DFT results

| crystal | symmetry | method | result |
|---|---|---|---|
| C10H8Cl2N2OPb | C2 | r²SCAN+rVV10 | mean Bader charge (N) -1.03 e; mean Bader charge (H) 0.11 e; mean Bader charge (Pb) 1.35 e; mean Bader charge (C) 0.19 e; mean Bader charge (O) -0.67 e; mean Bader charge (Cl) -0.71 e |
| double perovskite Ba2TmRuO6 | - | r²SCAN | mean Bader charge (Ba) 1.58 e; mean Bader charge (Tm) 2.15 e; mean Bader charge (Ru) 2.14 e; mean Bader charge (O) -1.24 e |
| NaCmPo2 | R-3m | r²SCAN+rVV10 | mean Bader charge (Na) 0.85 e; mean Bader charge (Cm) 1.58 e; mean Bader charge (Po) -1.21 e |
| ZrFeAl2 | P21/m | r²SCAN | mean Bader charge (Zr) 1.36 e; mean Bader charge (Fe) -2.49 e; mean Bader charge (Al) 0.57 e |
| FrGdZnTe3 | Cmcm | r²SCAN+rVV10 | mean Bader charge (Fr) 0.79 e; mean Bader charge (Gd) 1.76 e; mean Bader charge (Zn) 0.53 e; mean Bader charge (Te) -1.03 e |
| Sc2Co3Sn | P6_3/mmc | r²SCAN | mean Bader charge (Sc) 1.48 e; mean Bader charge (Co) -0.69 e; mean Bader charge (Sn) -0.90 e |
| BaPd2O3 | I4_1/amd | r²SCAN | mean Bader charge (Ba) 1.55 e; mean Bader charge (Pd) 0.81 e; mean Bader charge (O) -1.05 e |
| GaNpO4(OH)2 | P-1 | r²SCAN | mean Bader charge (Ga) 2.07 e; mean Bader charge (Np) 3.00 e; mean Bader charge (O) -1.05 e; mean Bader charge (H) 0.61 e |